First-principles data

Compound & Symmetry & Case & Theory & Remark & Result \\
\hline
c-BN & - & nickel at an interstitial site (Ni$_{\mathrm{i}}$), in the lowest-energy configuration along its migration path & HSE06 & not checked against measurements & lowest principal value of the force dipole tensor at defect charge q = 0 (positive when it dilates the crystal) 22.8 eV; P$_{2}$ (q = 0), elastic dipole tensor eigenvalue with P$_{1}$ ≤ P$_{2}$ ≤ P$_{3}$ (positive for expansion) 45.9 eV; elastic dipole tensor, max. principal value (q = 0, > 0 for expansion) 45.9 eV \\
ordered Hf$_{0.5}$Zr$_{0.5}$O$_{2}$ & Pc & substitutional fluorine on the oxygen site paired with substitutional aluminum on the zirconium site (F$_{\mathrm{O}}$–Al$_{\mathrm{Zr}}$), ordered alloy, lowest-energy configuration for each charge state & DD-r2SCAN & not checked against measurements & min eig(P$_{ij}$), elastic dipole tensor, q = -2, E$_{F}$ − E$_{VBM}$ = 0 (positive for expansion) -2.9 eV; P$_{2}$ (principal elastic dipole components ordered P$_{1}$ ≤ P$_{2}$ ≤ P$_{3}$, positive = expansive), q = -2, E$_{F}$ = E$_{VBM}$ 3.8 eV; largest principal elastic dipole component, q = -2, Fermi level referenced to and set at the VBM (positive sign for lattice dilation) 9.6 eV \\
rutile SnO$_{2}$ & - & substitutional calcium on the tin site (Ca$_{\mathrm{Sn}}$), charge-state-specific ground-state geometry & HSE06 & the supercell may bias an open shell's anisotropy; not checked against measurements & lowest principal value of the force dipole tensor at defect charge q = 0 (positive when it dilates the crystal) 11.0 eV; P$_{2}$ (q = 0), elastic dipole tensor eigenvalue with P$_{1}$ ≤ P$_{2}$ ≤ P$_{3}$ (positive for expansion) 17.8 eV; elastic dipole tensor, max. principal value (q = 0, > 0 for expansion) 21.6 eV \\
cubic Y2O3 & Ia-3 & interstitial Hf, in the lowest form on its migration path & GGA-PBEsol & not checked against measurements & min eig(P$_{ij}$), elastic dipole tensor, q = +2, E$_{F}$ − E$_{VBM}$ = 0 (positive for expansion) 10.3 eV; P$_{2}$ (principal elastic dipole components ordered P$_{1}$ ≤ P$_{2}$ ≤ P$_{3}$, positive = expansive), q = +2, E$_{F}$ = E$_{VBM}$ 10.3 eV; largest principal elastic dipole component, q = +2, Fermi level referenced to and set at the VBM (positive sign for lattice dilation) 16.6 eV \\
zinc-blende GaAs & F-43m & Be on Ga's site next to Si on Ga's site, in its lowest form at each charge & r²SCAN & - & lowest principal value of the force dipole tensor at defect charge q = 0 (positive when it dilates the crystal) -7.1 eV; P$_{2}$ (q = 0), elastic dipole tensor eigenvalue with P$_{1}$ ≤ P$_{2}$ ≤ P$_{3}$ (positive for expansion) -7.1 eV; elastic dipole tensor, max. principal value (q = 0, > 0 for expansion) -7.0 eV \\
MgO & - & magnesium vacancy paired with substitutional lithium on the magnesium site (V$_{\mathrm{Mg}}$–Li$_{\mathrm{Mg}}$), in the lowest-energy configuration along its migration path & GGA-PBEsol & the pair may not be bound; a rival form or path lies close; not checked against measurements & min eig(P$_{ij}$), elastic dipole tensor, q = -3, E$_{F}$ − E$_{VBM}$ = 0 (positive for expansion) 4.5 eV; P$_{2}$ (principal elastic dipole components ordered P$_{1}$ ≤ P$_{2}$ ≤ P$_{3}$, positive = expansive), q = -3, E$_{F}$ = E$_{VBM}$ 7.1 eV; largest principal elastic dipole component, q = -3, Fermi level referenced to and set at the VBM (positive sign for lattice dilation) 7.1 eV \\
wurtzite GaN & P63mc & Os on Ga's site, in its lowest form at each charge & HSEsol & not checked against measurements & lowest principal value of the force dipole tensor at defect charge q = 0 (positive when it dilates the crystal) 1.2 eV; P$_{2}$ (q = 0), elastic dipole tensor eigenvalue with P$_{1}$ ≤ P$_{2}$ ≤ P$_{3}$ (positive for expansion) 3.8 eV; elastic dipole tensor, max. principal value (q = 0, > 0 for expansion) 9.3 eV \\
low quartz (SiO$_{2}$) & - & substitutional aluminum on the silicon site paired with substitutional aluminum on the silicon site (Al$_{\mathrm{Si}}$–Al$_{\mathrm{Si}}$), charge-state-specific ground-state geometry & HSE06 & the supercell may bias an open shell's anisotropy; not checked against measurements & min eig(P$_{ij}$), elastic dipole tensor, q = -1, E$_{F}$ − E$_{VBM}$ = 0 (positive for expansion) 0.9 eV; P$_{2}$ (principal elastic dipole components ordered P$_{1}$ ≤ P$_{2}$ ≤ P$_{3}$, positive = expansive), q = -1, E$_{F}$ = E$_{VBM}$ 4.2 eV; largest principal elastic dipole component, q = -1, Fermi level referenced to and set at the VBM (positive sign for lattice dilation) 7.0 eV \\
zinc-blende SiGe & F-43m & Re on Si's site, an ordered alloy, in its lowest form at each charge & r²SCAN & not checked against measurements & lowest principal value of the force dipole tensor at defect charge q = 0 (positive when it dilates the crystal) 1.3 eV; P$_{2}$ (q = 0), elastic dipole tensor eigenvalue with P$_{1}$ ≤ P$_{2}$ ≤ P$_{3}$ (positive for expansion) 1.3 eV; elastic dipole tensor, max. principal value (q = 0, > 0 for expansion) 2.6 eV \\
cubic Sc$_{2}$O$_{3}$ & - & oxygen vacancy paired with substitutional zirconium on the scandium site (V$_{\mathrm{O}}$–Zr$_{\mathrm{Sc}}$), charge-state-specific ground-state geometry & DD-r2SCAN & not checked against measurements & min eig(P$_{ij}$), elastic dipole tensor, q = +1, E$_{F}$ − E$_{VBM}$ = 0 (positive for expansion) 0.7 eV; P$_{2}$ (principal elastic dipole components ordered P$_{1}$ ≤ P$_{2}$ ≤ P$_{3}$, positive = expansive), q = +1, E$_{F}$ = E$_{VBM}$ 2.2 eV; largest principal elastic dipole component, q = +1, Fermi level referenced to and set at the VBM (positive sign for lattice dilation) 2.9 eV \\
rhombohedral LaAlO$_{3}$ & R-3c & substitutional zinc on the aluminum site (Zn$_{\mathrm{Al}}$), charge-state-specific ground-state geometry & r²SCAN & rough, as the host's stress is far from linear; not checked against measurements & min eig(P$_{ij}$), elastic dipole tensor, q = -1, E$_{F}$ − E$_{VBM}$ = 0 (positive for expansion) 10.6 eV; P$_{2}$ (principal elastic dipole components ordered P$_{1}$ ≤ P$_{2}$ ≤ P$_{3}$, positive = expansive), q = -1, E$_{F}$ = E$_{VBM}$ 12.1 eV; largest principal elastic dipole component, q = -1, Fermi level referenced to and set at the VBM (positive sign for lattice dilation) 12.1 eV \\
hexagonal La$_{2}$O$_{3}$ & - & lanthanum vacancy paired with substitutional hafnium on the lanthanum site (V$_{\mathrm{La}}$–Hf$_{\mathrm{La}}$), charge-state-specific ground-state geometry & DD-r2SCAN & the supercell may bias an open shell's anisotropy; not checked against measurements & min eig(P$_{ij}$), elastic dipole tensor, q = -3, E$_{F}$ − E$_{VBM}$ = 0 (positive for expansion) -0.1 eV; P$_{2}$ (principal elastic dipole components ordered P$_{1}$ ≤ P$_{2}$ ≤ P$_{3}$, positive = expansive), q = -3, E$_{F}$ = E$_{VBM}$ 7.3 eV; largest principal elastic dipole component, q = -3, Fermi level referenced to and set at the VBM (positive sign for lattice dilation) 8.4 eV \\
wurtzite AlN & P63mc & B on Al's site next to Sc on Al's site, in its lowest form at each charge & DD-r2SCAN & not checked against measurements & min eig(P$_{ij}$), elastic dipole tensor, q = +1, E$_{F}$ − E$_{VBM}$ = 0 (positive for expansion) -3.1 eV; P$_{2}$ (principal elastic dipole components ordered P$_{1}$ ≤ P$_{2}$ ≤ P$_{3}$, positive = expansive), q = +1, E$_{F}$ = E$_{VBM}$ 4.3 eV; largest principal elastic dipole component, q = +1, Fermi level referenced to and set at the VBM (positive sign for lattice dilation) 10.0 eV \\
θ-CuAl$_{2}$ & - & substitutional yttrium on the copper site (Y$_{\mathrm{Cu}}$) & RPBE & not checked against measurements & P$_{min}$, lowest principal value of the elastic dipole tensor P$_{ij}$ (P > 0 for expansion) 12.0 eV; intermediate eigenvalue of the elastic dipole tensor (positive for lattice expansion) 14.3 eV; largest principal value of the elastic dipole tensor (positive for lattice expansion) 24.4 eV \\
Si & - & nickel at an interstitial site paired with an indium substitutional (Ni$_{\mathrm{i}}$–In$_{\mathrm{Si}}$), charge-state-specific ground-state geometry & DD-r2SCAN & - & min eig(P$_{ij}$), elastic dipole tensor, q = -1, E$_{F}$ − E$_{VBM}$ = 0 (positive for expansion) 8.5 eV; P$_{2}$ (principal elastic dipole components ordered P$_{1}$ ≤ P$_{2}$ ≤ P$_{3}$, positive = expansive), q = -1, E$_{F}$ = E$_{VBM}$ 8.5 eV; largest principal elastic dipole component, q = -1, Fermi level referenced to and set at the VBM (positive sign for lattice dilation) 10.0 eV \\
hafnon (HfSiO$_{4}$) & - & substitutional phosphorus on the silicon site paired with substitutional boron on the silicon site (P$_{\mathrm{Si}}$–B$_{\mathrm{Si}}$), charge-state-specific ground-state geometry & HSEsol & the pair may not be bound; not checked against measurements & min eig(P$_{ij}$), elastic dipole tensor, q = -2, E$_{F}$ − E$_{VBM}$ = 0 (positive for expansion) -3.7 eV; P$_{2}$ (principal elastic dipole components ordered P$_{1}$ ≤ P$_{2}$ ≤ P$_{3}$, positive = expansive), q = -2, E$_{F}$ = E$_{VBM}$ -2.5 eV; largest principal elastic dipole component, q = -2, Fermi level referenced to and set at the VBM (positive sign for lattice dilation) 1.0 eV \\
β-Si$_{3}$N$_{4}$ & P6$_{3}$/m & substitutional phosphorus on the silicon site paired with substitutional hafnium on the silicon site (P$_{\mathrm{Si}}$–Hf$_{\mathrm{Si}}$), charge-state-specific ground-state geometry & DD-r2SCAN & not checked against measurements & min eig(P$_{ij}$), elastic dipole tensor, q = -3, E$_{F}$ − E$_{VBM}$ = 0 (positive for expansion) 9.7 eV; P$_{2}$ (principal elastic dipole components ordered P$_{1}$ ≤ P$_{2}$ ≤ P$_{3}$, positive = expansive), q = -3, E$_{F}$ = E$_{VBM}$ 25.9 eV; largest principal elastic dipole component, q = -3, Fermi level referenced to and set at the VBM (positive sign for lattice dilation) 37.5 eV \\
rutile GeO2 & P42/mnm & Cr on Ge's site, in its lowest form at each charge & HSE06 & the supercell may bias an open shell's anisotropy; not checked against measurements & min eig(P$_{ij}$), elastic dipole tensor, q = +1, E$_{F}$ − E$_{VBM}$ = 0 (positive for expansion) -2.9 eV; P$_{2}$ (principal elastic dipole components ordered P$_{1}$ ≤ P$_{2}$ ≤ P$_{3}$, positive = expansive), q = +1, E$_{F}$ = E$_{VBM}$ -0.6 eV; largest principal elastic dipole component, q = +1, Fermi level referenced to and set at the VBM (positive sign for lattice dilation) 1.9 eV \\
zinc-blende BAs & - & substitutional silicon on the boron site paired with an arsenic antisite on the boron site (Si$_{\mathrm{B}}$–As$_{\mathrm{B}}$), charge-state-specific ground-state geometry & DD-r2SCAN & the pair may not be bound; not checked against measurements & min eig(P$_{ij}$), elastic dipole tensor, q = +1, E$_{F}$ − E$_{VBM}$ = 0 (positive for expansion) 24.2 eV; P$_{2}$ (principal elastic dipole components ordered P$_{1}$ ≤ P$_{2}$ ≤ P$_{3}$, positive = expansive), q = +1, E$_{F}$ = E$_{VBM}$ 27.2 eV; largest principal elastic dipole component, q = +1, Fermi level referenced to and set at the VBM (positive sign for lattice dilation) 35.6 eV \\
m-ZrO$_{2}$ & - & substitutional chlorine on the oxygen site paired with substitutional aluminum on the zirconium site (Cl$_{\mathrm{O}}$–Al$_{\mathrm{Zr}}$), charge-state-specific ground-state geometry & DD-r2SCAN & not checked against measurements & lowest principal value of the force dipole tensor at defect charge q = 0 (positive when it dilates the crystal) -5.9 eV; P$_{2}$ (q = 0), elastic dipole tensor eigenvalue with P$_{1}$ ≤ P$_{2}$ ≤ P$_{3}$ (positive for expansion) 6.5 eV; elastic dipole tensor, max. principal value (q = 0, > 0 for expansion) 14.7 eV \\
theta-Al$_{2}$O$_{3}$ & - & hydrogen at an interstitial site paired with substitutional hafnium on the aluminum site (H$_{\mathrm{i}}$–Hf$_{\mathrm{Al}}$), charge-state-specific ground-state geometry & DD-r2SCAN & not checked against measurements & lowest principal value of the force dipole tensor at defect charge q = 0 (positive when it dilates the crystal) 14.1 eV; P$_{2}$ (q = 0), elastic dipole tensor eigenvalue with P$_{1}$ ≤ P$_{2}$ ≤ P$_{3}$ (positive for expansion) 20.5 eV; elastic dipole tensor, max. principal value (q = 0, > 0 for expansion) 21.4 eV \\
diamond (C) & - & interstitial carbon paired with an aluminum substitutional (C$_{\mathrm{i}}$–Al$_{\mathrm{C}}$), charge-state-specific ground-state geometry & r²SCAN & - & lowest principal value of the force dipole tensor at defect charge q = 0 (positive when it dilates the crystal) 24.8 eV; P$_{2}$ (q = 0), elastic dipole tensor eigenvalue with P$_{1}$ ≤ P$_{2}$ ≤ P$_{3}$ (positive for expansion) 55.0 eV; elastic dipole tensor, max. principal value (q = 0, > 0 for expansion) 83.7 eV \\
HfO2 & Pca21 & F on O's site next to La on Hf's site, in its lowest form at each charge & HSE06 & not checked against measurements & min eig(P$_{ij}$), elastic dipole tensor, q = -2, E$_{F}$ − E$_{VBM}$ = 0 (positive for expansion) 15.9 eV; P$_{2}$ (principal elastic dipole components ordered P$_{1}$ ≤ P$_{2}$ ≤ P$_{3}$, positive = expansive), q = -2, E$_{F}$ = E$_{VBM}$ 19.2 eV; largest principal elastic dipole component, q = -2, Fermi level referenced to and set at the VBM (positive sign for lattice dilation) 32.8 eV \\
InP & - & hydrogen at an interstitial site paired with substitutional silicon on the indium site (H$_{\mathrm{i}}$–Si$_{\mathrm{In}}$), charge-state-specific ground-state geometry & HSE06 & - & lowest principal value of the force dipole tensor at defect charge q = 0 (positive when it dilates the crystal) -6.1 eV; P$_{2}$ (q = 0), elastic dipole tensor eigenvalue with P$_{1}$ ≤ P$_{2}$ ≤ P$_{3}$ (positive for expansion) -6.1 eV; elastic dipole tensor, max. principal value (q = 0, > 0 for expansion) -5.2 eV \\
wurtzite BeO & P63mc & interstitial Ti, in the lowest form on its migration path & r²SCAN & the supercell may bias an open shell's anisotropy; not checked against measurements & min eig(P$_{ij}$), elastic dipole tensor, q = +2, E$_{F}$ − E$_{VBM}$ = 0 (positive for expansion) 24.6 eV; P$_{2}$ (principal elastic dipole components ordered P$_{1}$ ≤ P$_{2}$ ≤ P$_{3}$, positive = expansive), q = +2, E$_{F}$ = E$_{VBM}$ 24.8 eV; largest principal elastic dipole component, q = +2, Fermi level referenced to and set at the VBM (positive sign for lattice dilation) 32.6 eV \\
Ge & - & divacancy (V2) (V$_{\mathrm{Ge}}$–V$_{\mathrm{Ge}}$), charge-state-specific ground-state geometry & HSEsol & the spin is unsure & lowest principal value of the force dipole tensor at defect charge q = 0 (positive when it dilates the crystal) -20.4 eV; P$_{2}$ (q = 0), elastic dipole tensor eigenvalue with P$_{1}$ ≤ P$_{2}$ ≤ P$_{3}$ (positive for expansion) -20.4 eV; elastic dipole tensor, max. principal value (q = 0, > 0 for expansion) -2.4 eV \\
4H-SiC & - & hydrogen at an interstitial site paired with a silicon vacancy (H$_{\mathrm{i}}$–V$_{\mathrm{Si}}$), charge-state-specific ground-state geometry & r²SCAN & the spin is unsure; not checked against measurements & min eig(P$_{ij}$), elastic dipole tensor, q = -1, E$_{F}$ − E$_{VBM}$ = 0 (positive for expansion) 1.7 eV; P$_{2}$ (principal elastic dipole components ordered P$_{1}$ ≤ P$_{2}$ ≤ P$_{3}$, positive = expansive), q = -1, E$_{F}$ = E$_{VBM}$ 1.7 eV; largest principal elastic dipole component, q = -1, Fermi level referenced to and set at the VBM (positive sign for lattice dilation) 9.3 eV \\
sinoite (Si$_{2}$N$_{2}$O) & - & zirconium at an interstitial site (Zr$_{\mathrm{i}}$), in the lowest-energy configuration along its migration path & GGA-PBEsol & the supercell may bias an open shell's anisotropy; not checked against measurements & min eig(P$_{ij}$), elastic dipole tensor, q = +2, E$_{F}$ − E$_{VBM}$ = 0 (positive for expansion) -7.8 eV; P$_{2}$ (principal elastic dipole components ordered P$_{1}$ ≤ P$_{2}$ ≤ P$_{3}$, positive = expansive), q = +2, E$_{F}$ = E$_{VBM}$ -2.4 eV; largest principal elastic dipole component, q = +2, Fermi level referenced to and set at the VBM (positive sign for lattice dilation) 3.8 eV \\
zircon-type ZrSiO$_{4}$ & - & oxygen vacancy paired with substitutional aluminum on the silicon site (V$_{\mathrm{O}}$–Al$_{\mathrm{Si}}$), charge-state-specific ground-state geometry & DD-r2SCAN & the supercell may bias an open shell's anisotropy; not checked against measurements & min eig(P$_{ij}$), elastic dipole tensor, q = +2, E$_{F}$ − E$_{VBM}$ = 0 (positive for expansion) 2.4 eV; P$_{2}$ (principal elastic dipole components ordered P$_{1}$ ≤ P$_{2}$ ≤ P$_{3}$, positive = expansive), q = +2, E$_{F}$ = E$_{VBM}$ 5.2 eV; largest principal elastic dipole component, q = +2, Fermi level referenced to and set at the VBM (positive sign for lattice dilation) 17.4 eV \\
β-Ga2O3 & C2/m & Zr on Ga's site next to interstitial H, in its lowest form at each charge & r²SCAN & the pair may not be bound; not checked against measurements & min eig(P$_{ij}$), elastic dipole tensor, q = +2, E$_{F}$ − E$_{VBM}$ = 0 (positive for expansion) 10.8 eV; P$_{2}$ (principal elastic dipole components ordered P$_{1}$ ≤ P$_{2}$ ≤ P$_{3}$, positive = expansive), q = +2, E$_{F}$ = E$_{VBM}$ 14.5 eV; largest principal elastic dipole component, q = +2, Fermi level referenced to and set at the VBM (positive sign for lattice dilation) 14.5 eV \\
ZnO & - & substitutional indium on the zinc site paired with substitutional copper on the zinc site (In$_{\mathrm{Zn}}$–Cu$_{\mathrm{Zn}}$), charge-state-specific ground-state geometry & HSE06 & not checked against measurements & min eig(P$_{ij}$), elastic dipole tensor, q = +1, E$_{F}$ − E$_{VBM}$ = 0 (positive for expansion) 4.8 eV; P$_{2}$ (principal elastic dipole components ordered P$_{1}$ ≤ P$_{2}$ ≤ P$_{3}$, positive = expansive), q = +1, E$_{F}$ = E$_{VBM}$ 7.7 eV; largest principal elastic dipole component, q = +1, Fermi level referenced to and set at the VBM (positive sign for lattice dilation) 9.8 eV \\
Ta & Im-3m & interstitial He, in the lowest form on its migration path & r²SCAN & the same calculation in PBEsol missed its lab check & P$_{min}$, lowest principal value of the elastic dipole tensor P$_{ij}$ (P > 0 for expansion) 6.7 eV; intermediate eigenvalue of the elastic dipole tensor (positive for lattice expansion) 6.7 eV; largest principal value of the elastic dipole tensor (positive for lattice expansion) 8.4 eV \\